Simulation summary

Task: estimate the DFT (PBEsol) result for a neutral As vacancy (next to 3 Sc and 3 Y) in Y5Sc3As8 (space group R-3m) (32-atom cell) (remark: doubtful).
Answer: net spin moment of the cell 0.317 μB and largest spin moment on one atom 0.011 μB

Q: What does DFT (PBEsol) give for a neutral missing Ba atom in Ba3O4Zn (space group R-3c, #167) (32-atom cell)?
A: The net spin moment of the cell is 2 μB and the largest spin moment on one atom is 0.311 μB.

Task: estimate the r2SCAN+rVV10 result for Ti substituting for Cr in CrSbSe3 (space group Pnma) (1 in 8).
Answer: net spin moment of the cell 22 μB and largest spin moment on one atom 3.161 μB

Q: What does r2SCAN meta-GGA give for a K substitutional on Cs in Br6Cs2Np (space group Fm-3m, #225) (1 in 8) (remark: doubtful: the cell isn't fully relaxed)?
A: The net spin moment of the cell is 12 μB and the largest spin moment on one atom is 3.156 μB.

Q: What does r2SCAN+D3(BJ)-ATM give for a Mg substitutional on Li in Cs2LiO4P (space group Cmc21, #36) (1 in 4)?
A: The net spin moment of the cell is 1 μB and the largest spin moment on one atom is 0.043 μB.

Task: estimate the r2SCAN meta-GGA result for F substituting for O (site 2 of 5) in Gd2SiO5 (space group P21/c) (1 in 20).
Answer: net spin moment of the cell 55.07 μB and largest spin moment on one atom 6.682 μB

Q: What does LAK give for a Sn substitutional on Nb in palmierite-type Ba3Nb2O8 (1 in 4)?
A: The net spin moment of the cell is 1 μB and the largest spin moment on one atom is 0.260 μB.

Task: estimate the HSE06 hybrid DFT result for a Fe substitutional on Ir (site 2 of 2) in Ir3Ru (space group I4/mmm, #139) (1 in 24) (remark: doubtful).
Answer: net spin moment of the cell 3.462 μB

Q: What does rMS-RPBEl give for a Ga substitutional on Hg (site 1 of 2) in Cl6Hg3Se2Zr (space group P21/c, #14) (1 in 6)?
A: The net spin moment of the cell is 1.002 μB and the largest spin moment on one atom is 0.262 μB.

Q: What does rVV10 give for Se substituting for N (next to 1 C) in CuC2N3 (space group Cmcm) (1 in 24)?
A: The net spin moment of the cell is 1 μB and the largest spin moment on one atom is 0.205 μB.

Q: What does rev-vdW-DF2 give for an Ag substitutional on Zr in zirconium trisulfide (space group P21/m, #11) (12.5% Ag)?
A: The net spin moment of the cell is 0.904 μB and the largest spin moment on one atom is 0.117 μB.

Q: What does optB88-vdW give for a Cd substitutional on Sn in LiNbO3-type zinc metastannate (space group R3c, #161) (1 in 8)?
A: The net spin moment of the cell is 1.999 μB and the largest spin moment on one atom is 0.183 μB.